First-principles data

Sc₃CS₂ [C2/m] was studied in r²SCAN, where its E_f equals -1.78 eV atom⁻¹.

Within r²SCAN, HfZrC₂ [R3̄m] is found to have an E_f of -1.04 eV atom⁻¹.

TiVO3 [R-3] was studied in r2SCAN+U, where its E_f equals -2.90 eV atom⁻¹.

Within r²SCAN, Be4B [I4/m] is found to have an E_f of 0.32 eV atom⁻¹. In the lab, Be4B (P4/nmm) shows a formation enthalpy of -0.163 eV/atom (298 K).

Within r²SCAN, TiAl₃B₈ [P6/mmm] is found to have an E_f of -0.29 eV atom⁻¹.

Pt₆Si₅ [P2₁/m] was studied in r²SCAN, where its E_f equals -0.71 eV atom⁻¹.

LiBaIr [P-6m2] was studied in r²SCAN, where its E_f equals 0.02 eV atom⁻¹.

Within HSE, Bi6O6TeCl4 [I4/mmm] is found to have an E_f of -1.10 eV atom⁻¹.